Calculated properties

| Crystal | System | Theory | Remark | Result |
|---|---|---|---|---|
| clean (110) facet of W | reaction Hf(NMe2)4 → C8H23HfN4* + H* (by C-H scission; Hf(NMe2)4 = tetrakis(dimethylamido)hafnium) at a full inhibitor layer of phenol (bound by phenol → C6H5O* + ½ H2; 2.7 per nm²), surface cell area 1.48 nm² | optB88-vdW//r2SCAN+rVV10 | not checked against measurements; a product has no bond to the surface, and might desorb | reaction energy (from the separated reactants to the adsorbed products) -0.48 eV |
| amorphous Si3N4 with 4.3 NH2 and 4.3 NH per nm² | reaction N-H* + Cu(hfac)2 → N-Cu(hfac)* + Hhfac (Cu(hfac)2 = bis(hexafluoroacetylacetonato)copper), 2.33 nm² cell | optB88-vdW//r2SCAN+rVV10 | not checked against measurements; its edge-sharing tetrahedra may be unusually reactive; one patch of a glass that a learned potential made; the slab has a lower form | reaction energy (from the separated reactants to the adsorbed products) -0.93 eV; reaction energy (from the separated reactants to the separated products) 0.09 eV; desorption energy of the gaseous product 1.02 eV |
| amorphous HfO2 with 6.7 OH per nm² | reaction O-H* + HfCl4 → O-HfCl3* + HCl at a full inhibitor layer of isopropanol (bound by iPrOH + OH* → C3H7O* + H2O; 5.0 per nm²), 1.19 nm² cell | HSE06-D3(BJ)//r2SCAN+rVV10 | not checked against measurements; includes a rearrangement of the surface; one patch of a glass that a learned potential made; other bonds change too | reaction energy (from the separated reactants to the adsorbed products) -1.04 eV; reaction energy (from the separated reactants to the separated products) -0.69 eV |
| amorphous MoO3 with 4.1 OH per nm² (a model of molybdenum's native oxide), carrying the product of Ru(chd)(CO)3 → Ru(chd)(CO)2* + CO | reaction Ru(chd)(CO)2* + H2 → RuH(chd)(CO)2* + H* (with that H on an atom that held the fragment), 1.46 nm² cell | r2SCAN+rVV10 | not checked against measurements; one patch of a glass that a learned potential made; the precursor's own reaction is doubtful | reaction energy (from the separated reactants to the adsorbed products) -0.85 eV |
| clean (111) facet of Cu | reaction AlCl3 → AlCl2* + Cl* at a full inhibitor layer of aniline (bound by aniline → C6H6N* + ½ H2; 5.4 per nm²), less one molecule per cell,, surface cell area 1.48 nm² | rev-vdW-DF2//r2SCAN+rVV10 | not checked against measurements | reaction energy (from the separated reactants to the adsorbed products) -0.20 eV |
| a-SiO2 with a surface OH coverage of 4.1 per nm² | reaction [C4H12NSi]* + RuCpEt(CO)2 → [C4H12NSi]Ru(C5H5)Et(CO)* + CO (RuCpEt(CO)2 = dicarbonyl(cyclopentadienyl)(ethyl)ruthenium) at a full inhibitor layer of bis(dimethylamino)dimethylsilane (bound by SiMe2(NMe2)2 + H* → SiC4H12N* + C2H7N; 2.1 per nm²), surface cell area 1.45 nm² | ωB97M-V//r2SCAN+rVV10 | not checked against measurements; one patch of a glass that a learned potential made; the slab has a lower form | reaction energy (from the separated reactants to the adsorbed products) 0.45 eV; reaction energy (from the separated reactants to the separated products) 0.64 eV |
| Si0.5Ge0.5(100), with OH on each dimer's Si and H on its Ge, on alternate sides of the row | reaction MoO2Cl2 → MoOCl2(H)* + O* (in which the surface's Si-Ge bond parts, with what it took from the surface in brackets, with further changes of bonds), 1.22 nm² cell | rev-vdW-DF2//r2SCAN+rVV10 | not checked against measurements; one random arrangement of the alloy; other bonds change too | reaction energy (from the separated reactants to the adsorbed products) -1.35 eV |
| clean TiN(100) surface | reaction Y(MeCp)3 → C18H20Y* + H* (by C-H scission, on the surface's metal atoms; Y(MeCp)3 = tris(methylcyclopentadienyl)yttrium), surface cell area 1.16 nm² | rev-vdW-DF2//r2SCAN+rVV10 | not checked against measurements | reaction energy (from the separated reactants to the adsorbed products) -0.81 eV |